Calculations on Si₂H₆(ads) → SiH₃SiH₂(ads) + H(ads) on Mo(110) at a Cl precoverage of 5.3 nm⁻² (lateral cell area: 1.12 nm²) with rev-vdW-DF2 (remark: this method missed its lab check on clean surfaces' barriers) yield a transition-state energy referenced to the vapour-phase reactant of -2.62 eV.
With RPBE//rev-vdW-DF2, we obtain for the reaction Ru(C6H6)(chd)* → Ru(cyclo[CH2CHCHCHCHCH])(C6H6)* + H* on Ru(0001) precovered with 7.5 H per nm² (1.59 nm² cell, chd: 1,3-cyclohexadiene) (remark: any barrier to entering the layer is left out) a transition-state energy referenced to the vapour-phase reactant of 1.25 eV.
With rev-vdW-DF2, we obtain for O₂(ad) → 2 O(ad) on Rh(111) (EtCp precoverage: 1.9 nm⁻²) (lateral cell area: 1.57 nm²) (remark: this method missed its lab check on clean surfaces' barriers; any barrier to entering the layer is left out) a transition-state energy referenced to the vapour-phase reactant of -1.90 eV.